[r²SCAN] Lu3Al5O12 garnet: minimum aluminum–oxygen bond distance d_min = 1.76 Å, minimum lutetium–oxygen bond distance d_min = 2.28 Å
[r2SCAN+U] monoclinic AgZnNiF6 in C2/c, (010) slab, terminated by Zn over 2 F and NiF2, from the bulk band edges: conduction band minimum below the vacuum level = 6.4 eV
[r2SCAN with HSE06 band edges] monoclinic Na3BP2 in P21/c, B-on-P antisite defect, lattice site 4e (0.45, 0.06, 0.73), growth environment where the defect forms most readily: defect formation enthalpy with the Fermi energy at midgap = 3.31 eV
[r²SCAN] triclinic K2Mo2O7 in P-1, (100) slab, terminated by O over O, from the bulk band edges: conduction band minimum below the vacuum level = 3.5 eV
[r²SCAN] Cu3Co(PO4)4 in Pm, (010) surface, ending in 1.5 O (out of 2 O) over CuCoP2O4: electron work function = 7.6 eV
[r2SCAN with HSE06 band edges] kappa-Al2O3, N atom occupying an O lattice site, 4a (0.02, 0.82, 0.13) (remark: further charges may be stable): emission linewidth at 300 K for electron capture by the 0 charge state = 0.89 eV
[r²SCAN] Ba5In2Bi in I4/mcm, (001) surface, ending in 2 Ba over BaIn2: electron work function = 2.2 eV
[HSE] AlN, pair made of a Ga atom occupying an Al lattice site and a Ge atom occupying an Al lattice site: ε(1-/1+) − Ev = 4.77 eV, Ec − ε(1-/1+) = 0.83 eV
[r2SCAN+rVV10] CdTeS (S fraction 0.114) in F-43m, random substitutional alloy: E_f = -0.5 eV/atom
[HSE] monoclinic PdSeO3 in P21/m, interstitial Pd: ε(0/1+) − Ev = 1.25 eV, Ec − ε(0/1+) = 1.59 eV
[r²SCAN] cubic Ta3Sb in Pm-3n, (100) slab, terminated by Ta over Ta2Sb: electron work function = 3.6 eV
[PBE0] ZnO, pair made of a Zn-site vacancy and a Zn-site vacancy: pairing energy for (V_Zn–V_Zn)^{3-} from V_Zn^{2-} + V_Zn^{1-} (energy released on pairing) = -0.04 eV
[r²SCAN] Cr0.25Ta0.75B2 in P6/mmm, random substitutional alloy: mean nearest-neighbour Cr–B distance = 2.40 Å, mean nearest-neighbour Ta–B distance = 2.42 Å
[r2SCAN with HSE06 band edges] IrPS in P213, interstitial H, in the growth that favours it most: formation energy at the VBM for charge state +1 = 0.61 eV, formation energy at the VBM for charge state 0 = 3.08 eV, formation energy at the VBM for charge state -1 = 4.31 eV
[r²SCAN] HfRhGa in P-62m, (11-21) surface, ending in 2 Rh over 2 Hf: electron work function = 4.2 eV
[r2SCAN+U] V0.5Cr0.5O2 in Cmmm, random alloy (remark: The cell didn't keep the structure that is given, since the atoms of one kind of site moved 0.22 Å together, so its values are those of a distorted form): E_f = -2.3 eV/atom